gas-phase addition Mo((CH3)3CN)2Cl2 + NH3 → Mo((CH3)3CNH)((CH3)3CN)(NH2)Cl2; ωB97X-D3(BJ); Δ‡S at 298 K and 1 bar (singlet PES, referenced to separated reactants): -166.2 J/(mol K); ZPVE term in the enthalpy barrier for the singlet channel with respect to infinitely separated reactants: -0.7 kJ/mol
the reaction Rh(acac)3* → Rh(acac)2* + acac* on Rh(111) precovered with 1.3 acac per nm², 1.57 nm² cell, acac: acetylacetonate; optB88-vdW//rev-vdW-DF2 (remark: the same calculation in rev-vdW-DF2 missed its lab check on clean surfaces' barriers; any barrier to entering the layer is left out; DFT didn't follow the whole path; further bonds break past the saddle); transition-state energy referenced to the vapor-phase reactant: -0.20 eV
amorphous Ga-Zn oxide (Ga:Zn = 1:1), O atom (bonded to 2 Ga and 1 Zn; 3.48 Å from the defect) at an O vacancy holding one H (charge +1; as H on metal; the missing O was bonded to 2 Ga and 1 Zn; nearest metals Ga at 1.8 Å, Ga at 2.7 Å, Zn at 3.0 Å, Zn at 3.5 Å and Ga at 3.6 Å); HSE06 on r2SCAN geometries (remark: such values missed their lab check; a learned potential made the glass); oxygen-17 quadrupolar coupling C_Q: 5.52 MHz
clean Ge(111)-2×2 with adatoms, reaction AlCl3(g) → AlCl2* + Cl* (dissociative adsorption; AlCl2 goes to the Ge rest atom and Cl to the Ge adatom) at an adatom and the nearest rest atom (bare Ge and bare Ge), 1.66 nm² cell; HSE06-D3(BJ)//r2SCAN+rVV10 (remark: r2SCAN+rVV10 missed its lab check on barriers; the saddle may be that of another motion); forward reaction barrier from the adsorbed state: 0.80 eV; transition state energy with respect to the isolated reactants: -1.06 eV; reverse barrier height E$_{b}$,rev: 0.01 eV
free-standing graphene sheet with one Se atom on it and a V$_{6}$ pore (one missing hexagon) whose 6 edge atoms are replaced by O; RPBE-D3(0) on r2SCAN+rVV10 geometries (remark: r2SCAN+rVV10 missed the one such barrier measured; the atom probably desorbs more easily than it passes; assumes that the spin changes freely; partly strain, at r2SCAN+rVV10's lattice constant); penetration barrier through the sheet from the landing site: 1.51 eV
amorphous In-Ga-O with In:Ga = 1:2, In atom (bonded to 5 O; to 6 O without the defect; 3.08 Å from the defect) at an O vacancy holding one H (charge +1; as H on metal; the missing O was bonded to 3 Ga; nearest metals Ga at 1.9 Å, Ga at 1.9 Å, Ga at 2.6 Å, In at 3.2 Å and Ga at 3.3 Å); r²SCAN (remark: not checked against measurements; a learned potential made the glass; without the cell's charged background, about 0.2 eV higher per unit of positive charge; with the core hole its sign may differ); initial-state In 1s core-level shift (CLS) from the mean In binding energy in the defect-free film: 0.06 eV; ΔE$_{B}$(In 1s, initial state) with respect to the same site in the defect-free cell: 0.28 eV
outward diffusion of F at the W(100) surface, 1.2 F atoms/nm², from its most stable site up to 2.15 Å deep to that on the surface; RPBE + harmonic transition-state theory on rescaled rev-vdW-DF2 geometries and vibrations (remark: not checked against measurements); log10 of the rate coefficient in 1/s at 200 °C: 8.2; log10 of the rate coefficient in 1/s at 300 °C: 8.8; log10 of the rate coefficient in 1/s at 400 °C: 9.3
the reaction Cu(hfac)(vtms)* + H* → Cu(vtms)* + Hhfac* on Cu(111), Hhfac: hexafluoroacetylacetone (enol), hfac: hexafluoroacetylacetonate, vtms: vinyltrimethylsilane, SiC5H12; harmonic transition-state theory on RPBE//rev-vdW-DF2 (remark: the saddle is only one stage's, and another may be higher; DFT didn't follow the whole path); log10 of the forward rate constant in s⁻¹ at 200 °C, per site at unit coverages: 5.5; log10 of the forward rate constant in s⁻¹ at 300 °C, per site at unit coverages: 6.9; log10 of the forward rate constant in s⁻¹ at 400 °C, per site at unit coverages: 7.9; base-10 logarithm of the per-site reverse rate constant in s⁻¹ at 300 °C and unit coverages: 4.3
the aqueous oxidation of the Si-Si bond of Si(SiH3)F2-SiH3 (a cluster model of silicon) by H2O2, 6 further explicit waters, etchant at 1 mol/L, multistep oxidation; PBE0-D3(BJ)/SMD//B3LYP-D4 (remark: this method missed its lab check; the change with temperature is unreliable); log10 of the per-bond transition state theory rate in s⁻¹ at 80 °C in 1 M etchant: 3.9
MoF$_{6}$* → MoF$_{5}$* + F* on Mo(321) precovered with 5.4 CH$_{3}$/nm², slab area 1.11 × 10⁻¹⁴ cm² per cell; rev-vdW-DF2 (remark: further bonds break past the saddle); breaking Mo-F bond distance at the TS: 2.52 angstrom; transition-state imaginary-mode wavenumber with immobile slab atoms, sign dropped: 59 cm⁻¹; net atomic Bader charges summed over the adsorbate in the transition state: -2.04 e; zero-point energy contribution to the forward activation barrier: -0.01 eV
bilayer of PtSSe (Se-Pt-S from the bottom) on PtSe$_{2}$ in AbC AcB stacking, registry given bottom first, anions in caps, strained to a shared lattice constant a; r2SCAN+rVV10 (remark: not checked against measurements); perpendicular distance between facing atomic planes of neighbouring layers: 3.040 angstrom; electrostatic potential offset between vacuum plateaus (top minus bottom): -629.7 mV; rigid-layer shear mode frequency: 16.4 cm⁻¹; rigid-layer breathing mode frequency: 25.2 cm⁻¹; interlayer charge transfer (electrons moved from the lower to the upper layer): -3.26 ×10¹² cm⁻²
OH-terminated α-cristobalite SiO$_{2}$(101) bearing 4.9 single Si–OH groups per square nanometer, C atom (in C5H5MgO3; bonded to H, 2 C and Mg) of the adsorbed product of the step O-Mg(C5H5)* + O3 → O-Mg(C5H5O3)* (earlier: MgCp2 binds at O-H and loses Cp as CpH), adsorption density 0.61 nm⁻²; r2SCAN on r2SCAN+rVV10 geometries (remark: the product may have lower forms); C Bader charge (ground state): -0.42 e; q$_{Bader}$(C) with the core hole (hole charge included): -1.20 e; adsorbate's uptake of Bader electrons in response to core ionisation (overstates the charge transfer): 0.09